DFT results

[r2SCAN] (10-10)-oriented MnFeSi surface [No. 189], thickness t = 16.4 Å: net magnetization = 1.73 μB per atom
[optB86b-vdW] (101)-oriented CrCo5Ga4 surface [No. 123], thickness t = 8.3 Å: net magnetization = 0.41 μB per atom
[AM05] (110)-oriented TiTcCoSn surface [No. 216], thickness t = 4.3 Å: net magnetization = 0.11 μB per atom
[PBEsol] SmAgPb [No. 186]: net magnetization = 1.91 μB per atom
[HSE06] (001)-oriented FeNb2O6 surface [No. 12], thickness t = 6.0 Å: net magnetization = 0.44 μB per atom
[r2SCAN] CrNi5 [No. 123]: net magnetization = 0.54 μB per atom
[optB86b-vdW] MnPdNi6 [No. 187]: net magnetization = 0.94 μB per atom
[PBEsol] (001)-oriented PaCl4 surface [No. 141], thickness t = 9.4 Å: net magnetization = 0.20 μB per atom
[PBEsol+SOC] (100)-oriented Pt8Ni surface [No. 139], thickness t = 4.1 Å (remark: doubtful): net magnetization = 0.16 μB per atom
[PBEsol+SOC] (100)-oriented Fe3RhPd2 surface [No. 65], thickness t = 3.8 Å: net magnetization = 1.85 μB per atom
[WC] Sr2CaRuO6 [Fm-3m] (remark: not the ground state): net magnetization = 0.19 μB per atom
[HSE06] (100)-oriented Cs4RuO4 surface [No. 87], thickness t = 4.3 Å (remark: not the ground state): net magnetization = 0.22 μB per atom
[PBEsol] (110)-oriented Heusler TiCo2Sn surface [No. 225], thickness t = 8.5 Å: net magnetization = 0.16 μB per atom
[PBEsol] Co2Al3 [No. 139]: net magnetization = 0.20 μB per atom
[BEEF-vdW] AgMnZrS4 [No. 74] (remark: not the ground state): net magnetization = 0.57 μB per atom
[HISS] (001)-oriented Ni2Cu surface [No. 141], thickness t = 15.7 Å: net magnetization = 0.57 μB per atom
[PBEsol+SOC] SrCuCo2F8 [No. 65]: net magnetization = 0.58 μB per atom
[rVV10] VOBr2 [No. 71], 2D sheet, 1 monolayer: net magnetization = 0.25 μB per atom
[r2SCAN] (100)-oriented BaMn2Bi2 surface [No. 139], thickness t = 6.8 Å (remark: not the ground state): net magnetization = 1.47 μB per atom
[HSE06] (0001)-oriented Ni surface [No. 166], thickness t = 12.0 Å: net magnetization = 0.82 μB per atom
[r2SCAN] (101)-oriented Hf5MnSb2 surface [No. 140], thickness t = 12.2 Å: net magnetization = 0.17 μB per atom
[PBEsol+U] MgZn2NiO4 [No. 65]: net magnetization = 0.25 μB per atom
[HSE06] (110)-oriented Fe4Co3PtNi2 surface [No. 99], thickness t = 6.0 Å: net magnetization = 1.98 μB per atom
[r2SCAN] (100)-oriented KNa2CrO4 surface [No. 121], thickness t = 8.6 Å: net magnetization = 0.12 μB per atom